Computed values

[r²SCAN] non-crystalline Ga-Zn oxide of metal composition Ga:Zn = 1:5, O atom (bonded to 4 Zn; 3.72 Å from the defect) at interstitial H (charge -1; as a hydroxyl; nearest metals Zn at 2.5 Å, Zn at 2.5 Å, Zn at 2.8 Å, Zn at 2.9 Å and Ga at 3.0 Å) (remark: such values missed their lab check; a learned potential made the glass; metals trap two of the electrons, and in HSE06 such forms are almost never as stable as charge +1; includes a lasting rearrangement of the glass): oxygen-17 quadrupolar coupling C_Q = -1.14 MHz, EFG tensor asymmetry = 0.85